Computed values

Q: What does PET-MAD-S 1.6 (machine-learned potential) give for Hg₂PoTe [P4/mmm] (uniaxial [110] strain of +2%)?
A: The lowest zone-center optical phonon frequency (negative if imaginary) is 22.76 cm⁻¹.

Task: estimate the GFN1-xTB (tight binding) result for Ag₉Cu [P4/m].
Answer: lowest zone-center optical phonon frequency (negative if imaginary) 67.23 cm⁻¹

Q: What does DFT-r2SCAN give for SrSi2-type barium disilicide (-0.75% (001) biaxial strain)?
A: The lowest zone-center optical phonon frequency (negative if imaginary) is 59.53 cm⁻¹.

Q: What does EAM (force field) give for γ-TiAl [P4/mmm] (+2.25% uniaxial strain along [110], other dimensions held)?
A: The lowest zone-center optical phonon frequency (negative if imaginary) is 139.2 cm⁻¹.

Task: estimate the DFT-PBEsol result for Br₆InSc [Fm-3m].
Answer: lowest zone-center optical phonon frequency (negative if imaginary) -47.25 cm⁻¹ and extraordinary minus ordinary refractive index 0.000

Task: estimate the PET-OMat-S (machine-learned potential) result for V2InO6 [C2/m].
Answer: lowest zone-center optical phonon frequency (negative if imaginary) -527.5 cm⁻¹

Task: estimate the PET-OMAD-S (machine-learned potential) result for V5Pd [P4/mmm].
Answer: lowest zone-center optical phonon frequency (negative if imaginary) 68.92 cm⁻¹

Q: What does SevenNet-0 (machine-learned potential) give for Pb2FeTaO6 [P4/mmm] (remark: not the ground state)?
A: The lowest zone-center optical phonon frequency (negative if imaginary) is -103.4 cm⁻¹.

Task: estimate the EAM (force field) result for Pd2AgCu3 [Fddd].
Answer: lowest zone-center optical phonon frequency (negative if imaginary) 43.47 cm⁻¹

Q: What does PET-OMAD-S (machine-learned potential) give for S₆SeTa₂TeZr₂ [Cm]?
A: The lowest zone-center optical phonon frequency (negative if imaginary) is 78.03 cm⁻¹.

Task: estimate the PET-OMat-S (machine-learned potential) result for Al₉MoNiTa [R3].
Answer: lowest zone-center optical phonon frequency (negative if imaginary) 107.4 cm⁻¹

Q: What does PBEsol0 give for MoO₁₂Sc₆ [R-3]?
A: The lowest zone-center optical phonon frequency (negative if imaginary) is 123.1 cm⁻¹.

Task: estimate the DFT-HSE06 result for GaIr₇ [Fm-3m].
Answer: lowest zone-center optical phonon frequency (negative if imaginary) 88.45 cm⁻¹

Task: estimate the EAM (force field) result for CoPd₆ [C2/m].
Answer: lowest zone-center optical phonon frequency (negative if imaginary) 94.45 cm⁻¹

Task: estimate the SevenNet-l3i5 (machine-learned potential) result for AgHfSi₂ [P4/nmm].
Answer: lowest zone-center optical phonon frequency (negative if imaginary) 42.19 cm⁻¹

Q: What does r²SCAN+D3(BJ) give for C4H4GaI3N2 [P-1] (at 6 GPa)?
A: The lowest zone-center optical phonon frequency (negative if imaginary) is 34.80 cm⁻¹.

Q: What does PET-OMat-S (machine-learned potential) give for Ge₄IrRu₃ [R3]?
A: The lowest zone-center optical phonon frequency (negative if imaginary) is 98.82 cm⁻¹.

Task: estimate the HSE06+D3(BJ) result for chloranil (C₆Cl₄O₂) (at a pressure of 3 GPa).
Answer: lowest zone-center optical phonon frequency (negative if imaginary) 29.86 cm⁻¹

Q: What does PET-OMat-S (machine-learned potential) give for Co₂Ir₆Ni [Fmmm]?
A: The lowest zone-center optical phonon frequency (negative if imaginary) is 113.4 cm⁻¹.

Q: What does MACE-MPA-0 (machine-learned potential) give for F₆MgMo [Fm-3m]?
A: The lowest zone-center optical phonon frequency (negative if imaginary) is -38.55 cm⁻¹.

Q: What does PET-MAD-S 1.6+D3(BJ) (machine-learned potential) give for FIrSe [P3m1]?
A: The lowest zone-center optical phonon frequency (negative if imaginary) is 195.4 cm⁻¹.

Task: estimate the PET-OMat-S (machine-learned potential) result for AgAu₅P [P4/mmm].
Answer: lowest zone-center optical phonon frequency (negative if imaginary) 47.66 cm⁻¹

Task: estimate the DFT-r2SCAN result for InMgPdZr [F-43m].
Answer: lowest zone-center optical phonon frequency (negative if imaginary) 70.81 cm⁻¹

Task: estimate the DFT-r2SCAN result for CdHgSSe [P3m1] ((0001) in-plane biaxial strain of -2.4%, no out-of-plane cell relaxation).
Answer: lowest zone-center optical phonon frequency (negative if imaginary) 19.11 cm⁻¹